First-principles data

According to r²SCAN, the recoil ejection of H2O from the surface of initially bare amorphous HfO2, then modified (added HCl: 7.5 per nm²) (kick along the outward normal to the group H2O as a whole, which has no covalent bonds to the surface and whose O lies 0.14 Å below the highest atom, 1.19 nm² cell at 0 K) (remark: not checked against measurements; a learned potential made the glass) has an unrelaxed binding energy of H₂O (cost of removal as a neutral unit, all atoms fixed) of 0.69 eV.